Simulation summary

Compound; Space group; experimental value; Method; Result
orthorhombic Li₄Mn₂P₃ (lithium manganese phosphide); Imm2, No. 44; -; DFT-r2SCAN; "ρ_calc 2.63 g cm⁻³; energy above the convex hull of competing phases 64 meV per atom; atomization energy per atom 3.24 eV/atom; total density of states (TDOS) at EF 0.31 per eV per atom"
triclinic NaSnC₆ (sodium tin carbide); P1̄, No. 2; -; r2SCAN+rVV10; "ρ_calc 3.21 g cm⁻³; atomization energy per atom 6.40 eV/atom; total density of states (TDOS) at EF 0.086 per eV per atom"
orthorhombic CmPtAl; Pnma, No. 62; -; DFT-PBE; "ρ_calc 12.70 g cm⁻³; atomization energy per atom 5.07 eV/atom; total density of states (TDOS) at EF 0.62 per eV per atom"
monoclinic I₂O₆Zn; P2₁, No. 4; I2O6Zn (phase not stated): density 5.063 g/cm³ (278 K); r2SCAN+rVV10; "ρ_calc 5.39 g cm⁻³; energy above the convex hull of competing phases -85 meV per atom; atomization energy per atom 3.09 eV/atom"
tetragonal AsGa₄P₄Tl; I4̄, No. 82; -; r2SCAN+rVV10; "ρ_calc 5.20 g cm⁻³; energy above the convex hull of competing phases 60 meV per atom; atomization energy per atom 3.53 eV/atom"
CsTl2LuF6; R3; -; DFT-r2SCAN; "ρ_calc 6.57 g cm⁻³; energy above the convex hull of competing phases 24 meV per atom; atomization energy per atom 4.54 eV/atom"
tetragonal TmMn₂Ge₂ (thulium manganese germanide); I4/mmm, No. 139; -; DFT-r2SCAN; "ρ_calc 7.99 g cm⁻³; energy above the convex hull of competing phases -25 meV per atom; total density of states (TDOS) at EF 0.52 per eV per atom"
triclinic Ni₂MnF₈ (nickel manganese fluoride); P1̄, No. 2; -; r2SCAN+rVV10; "ρ_calc 4.24 g cm⁻³; energy above the convex hull of competing phases 84 meV per atom; atomization energy per atom 4.25 eV/atom"
orthorhombic BEu₃O₆; Cmc2₁, No. 36; -; DFT-r2SCAN; "ρ_calc 7.22 g cm⁻³; energy above the convex hull of competing phases 69 meV per atom; atomization energy per atom 5.99 eV/atom"
tetragonal Br₂Cl₃CsPb₂; I4cm, No. 108; -; DFT-PBE; "ρ_calc 4.89 g cm⁻³; energy above the convex hull of competing phases 7 meV per atom; atomization energy per atom 3.04 eV/atom"
BaFe4S7; P1; -; DFT-r2SCAN; "ρ_calc 3.65 g cm⁻³; energy above the convex hull of competing phases 51 meV per atom; atomization energy per atom 4.30 eV/atom"
Sc2Ir5GeB2; P4/mbm; -; DFT-PBE; "ρ_calc 13.95 g cm⁻³; energy above the convex hull of competing phases -76 meV per atom; atomization energy per atom 6.89 eV/atom; total density of states (TDOS) at EF 0.26 per eV per atom"
orthorhombic ClF₅V₂; Imm2, No. 44; -; DFT-r2SCAN; "ρ_calc 3.40 g cm⁻³; energy above the convex hull of competing phases 50 meV per atom; atomization energy per atom 4.84 eV/atom"
orthorhombic Y₂Mg₄Ga₂Si (yttrium magnesium gallium silicide); Pmc2₁, No. 26; -; DFT-r2SCAN; "ρ_calc 3.80 g cm⁻³; atomization energy per atom 3.27 eV/atom; total density of states (TDOS) at EF 0.17 per eV per atom"
Li3Ni2O2F3; I4/mmm; -; r2SCAN+U; "ρ_calc 4.37 g cm⁻³; energy above the convex hull of competing phases 42 meV per atom"
trigonal C₆N₆Ni₂Os; P3̄1m, No. 162; -; DFT-PBEsol; ρ_calc 4.11 g cm⁻³